Simulation summary

reaction Ir(hfac)(CO)2* → Ir(hfac)(CO)* + CO* on Ir(211) precovered with 5.5 H per nm², 1.82 nm² cell, hfac: hexafluoroacetylacetonate by rev-vdW-DF2 (remark: this method missed its lab check on clean surfaces' barriers) => transition-state energy relative to the adsorbed reactant 0.04 eV, E_TS relative to the gas-phase reactant -2.86 eV, change in apparent activation energy relative to the clean surface, both measured from the gas phase 1.33 eV
reaction Al(CH3)(Cp)* → Al(Cp)* + CH3* on Al-terminated Ni2Al3(10-11) by r²SCAN+rVV10//rev-vdW-DF2 (remark: the same calculation in rev-vdW-DF2 missed its lab check; the barrier may be too low, as DFT didn't follow the whole path) => transition-state energy relative to the adsorbed reactant 0.44 eV
the reaction HfCp2N* → HfCpN* + (Cp)* on Hf/N-terminated HfN(100) by rev-vdW-DF2 (remark: this method missed its lab check; an adsorbate's ring lies on the surface, and has nearly left its metal) => transition-state energy relative to the adsorbed reactant 0.37 eV
reaction CH3* → CH2* + H* on Al-terminated Al3Ta(110) precovered with 8.6 CH3 per nm², simulation cell of 1.4 nm² in the surface plane by r²SCAN+rVV10//rev-vdW-DF2 (remark: the same calculation in rev-vdW-DF2 missed its lab check on clean surfaces' barriers; the layer has a lower arrangement that the search missed; the layer rearranges into a higher form than its reference, and a lower one may exist; a lower path, on which other bonds change too, may exist; the barrier may be too low, as DFT didn't follow the whole path) => transition-state energy relative to the adsorbed reactant 0.78 eV, change in apparent activation energy relative to the clean surface, both measured from the gas phase 0.55 eV